Computed values

compound & symmetry & theory & electronic permittivity & refractive index & birefringence & reflectance below the gap & electronic polarisability [Å³ per formula unit] \\
\hline
Cd7MgO8 & P3m1, No. 156 & HSE06 & 4.25 & 2.06 & 0.000 & 0.120 & 31.0 \\